Q: What does r²SCAN give for Ba5CmO6 (C2/m)?
A: The total magnetic moment is 0.00 μB per formula unit.

Task: estimate the r²SCAN result for LiCmO2 (P21/c).
Answer: total magnetic moment 0.00 μB per formula unit

Q: What does r²SCAN give for Ba2CmRuO6 (Fm-3m)?
A: The total magnetic moment is 4 μB per formula unit and the μ_0M is 0.31 T.

Task: estimate the r²SCAN result for SrScCmO4 (Cmc21).
Answer: total magnetic moment 0.00 μB per formula unit